* PtRu2W in Amm2, -1% biaxial strain in the (001) plane: r²SCAN V/N 14.4 A^3/atom
* Tl4CdP4Se in R3m, +2.4% uniaxial strain along [1-100]: BEEF-vdW V/N 29.9 A^3/atom
* Y2SeO6 in I-42m, -3% biaxial strain in the (110) plane, other dimensions held: AM05 (remark: doubtful) orientationally averaged effective hole mass (harmonic average) 1.792 m₀
* SnGe2SiO8 in Cmmm, +0.8% uniaxial strain along [010]: MACE-MPA-0 (machine-learned potential) V/N 10.0 A^3/atom
* Co5Zr in F-43m, -3.6% uniaxial strain along [111]: OFR2 mean density of states in a window of roughly ±0.2 eV centred on E_F 1.119 states/eV per atom, spin polarisation near the Fermi level -71.46 %, largest local magnetic moment (spin contribution) 1.692 μB
* SrCuZnAs2 in F222, F222 order: r²SCAN density ρ 5.935 g/cm^3, average nearest-neighbor distance 2.642 Å, cell length a 5.679 Å, lattice parameter b 12.62 Å, unit-cell edge length c 17.16 Å
* RhIrGe4 in P4/mmm: HSE06 computed E_gap 0.00 eV
* Pd3Mn in P63/mmc: LDA mean density of states in a window of roughly ±0.2 eV centred on E_F 1.171 states/eV per atom, largest local magnetic moment (spin contribution) 3.791 μB; vs observed: Pd3Mn (tetragonal, I4/mmm): ordered moment 4.1 μB (for Mn, 77 K)
* BiRu2BaP in I4mm: BLYP (remark: doubtful: it includes the strain energy of another functional's geometry) heat of formation -0.48 eV per atom
* Be7HgS6Se2 in P3m1: r²SCAN onset energy of strong light absorption (abs. coeff. 10/μm) 4.054 eV, reflectance at 589 nm 18.55 %, real refractive index (589 nm) 2.512, k (589 nm) 0.037, real refractive index (193 nm) 3.591, k (193 nm) 1.125
* Al4AgCo3 in P3m1, on the lattice of Co3CuAl4: rVV10 mean density of states in a window of roughly ±0.2 eV centred on E_F 0.808 states/eV per atom, spin polarisation near the Fermi level -36.20 %, Voigt–Reuss–Hill shear modulus 52.17 GPa, Young's modulus (Voigt–Reuss–Hill average) 140.4 GPa, elastic stiffness coefficient c11 229.0 GPa, elastic stiffness coefficient c12 133.2 GPa
* Li4CaP2 in Cmmm: MS2 (remark: doubtful: it includes the strain energy of another functional's geometry) heat of formation -0.66 eV per atom
* Au2AlGaO4 in R-3m: r²SCAN elastic stiffness coefficient c33 490.4 GPa, elastic stiffness coefficient c44 31.21 GPa, isotropic Poisson ratio (VRH) 0.338, speed of sound (longitudinal, polycrystalline) 5.282 km s⁻¹, S-wave velocity of the polycrystalline material 2.615 km s⁻¹, Debye temperature (elastic) 386.3 K
* Sc2PBi in P63/mmc: LDA elastic stiffness coefficient c33 137.4 GPa, elastic stiffness coefficient c44 69.45 GPa, isotropic Poisson ratio (VRH) 0.347, speed of sound (longitudinal, polycrystalline) 4.421 km s⁻¹, S-wave velocity of the polycrystalline material 2.139 km s⁻¹, Debye temperature (elastic) 259.2 K
* CrSb2Se6 in R3: PET-OMat-S (machine-learned potential) (remark: doubtful: it includes the strain energy of another functional's geometry) heat of formation -0.17 eV per atom
* Mo2Ti2CN in Imm2: LDA mean density of states in a window of roughly ±0.2 eV centred on E_F 0.820 states/eV per atom
* Hg3Pt3Sc2Zr in Amm2: HSE12 computed E_gap 0.00 eV
* Pb3Ge2Sn in I-4m2, -2.25% biaxial strain in the (001) plane: LDA computed E_gap 0.00 eV
* FeTaP in Pnma: WC computed E_gap 0.00 eV
* GaZnPdPt in P4mm: r²SCAN Debye temperature (elastic) 280.3 K
* HgBaNaSb in F-43m: PET-OMat-S+D3(BJ) (machine-learned potential) lowest optical-branch frequency at the BZ center (negative for an imaginary mode) 55.65 cm-1
* C6H4BCl3N2Se in C2/m, at 1.5 GPa: LDA (remark: doubtful) orientationally averaged effective hole mass (harmonic average) 2.024 m₀
* K2Cs4SbP in P-6m2, +2% uniaxial strain along [0001], other dimensions held: HSE06 (remark: doubtful) orientationally averaged effective hole mass (harmonic average) 1.452 m₀
* Pt3Se4 in C2/m: r²SCAN V/N 20.2 A^3/atom
* GaHg2CuSe4 in Cm: r²SCAN mean Ga-site bond distance (CN = 4) 2.489 Å
* Nb2SnTe6 in C2/m: LDA mean density of states in a window of roughly ±0.2 eV centred on E_F 0.525 states/eV per atom
* CuMgBa6 in I4/mmm: PBEsol lowest optical-branch frequency at the BZ center (negative for an imaginary mode) 33.15 cm-1
* Al2ZnB6 in P6/mmm, P6/mmm order with 42% unlike pairs: SevenNet-0 (machine-learned potential) total energy minus that of the P6/mmm configuration in which 50% of pairs are unlike -8.672 meV/atom
* Pd6TlSb in P4/mmm: PBEsol V/N 16.0 A^3/atom
* S2As2O9 in P21/c, at 0.5 GPa: optB88-vdW (remark: doubtful: the result may have an error that comes from the set-up or the analysis) conduction-band effective mass 1.63 m₀
* Mg2CdZnO4 in Pm, +1.6% uniaxial strain along [100], other dimensions held: PBEsol static relative permittivity 8.2
* C28H12F4N4O2S2 in P-1, at 1 GPa: LDA (remark: doubtful: the gap is so narrow that the bands may be inverted) conduction-band effective mass 1.46 m₀